crystal	space group	system	functional	result
PtSnO4	Cmmm	+0.75% isotropic strain within the (100) plane	SevenNet-l3i5 (machine-learned potential)	energy relative to the unstrained cell 2.031 meV/atom; mean in-plane stress, positive in tension 3.533 GPa
Co4Ni4N	I4/mmm	+3.6% uniaxial strain along [001], other dimensions held	rev-vdW-DF2	density of states within about 0.2 eV of the Fermi level 1.466 states/eV per atom; spin polarisation near the Fermi level -61.44 %; largest spin moment on one atom 1.270 μB
Ni4SnS4	I-42m	-	PET-OMat-S (machine-learned potential)	elastic constant C11 116.6 GPa; elastic constant C12 72.55 GPa; elastic constant C13 79.12 GPa; elastic constant C33 149.7 GPa; elastic constant C44 -92.84 GPa
In4Cu2Co	R-3m	-	SevenNet-0 (machine-learned potential)	volume 18.7 Å³/atom